Formula	Space group	System	Theory	Average DOS within approximately ±0.4 eV of the Fermi level [states/eV per atom]	Spin polarisation in the vicinity of the Fermi level [%]	Maximum spin magnetic moment on a single atom [μ_B]
CoAg	P63/mmc	spins ferromagnetic	DFT-PBE	1.134	-74.09	1.883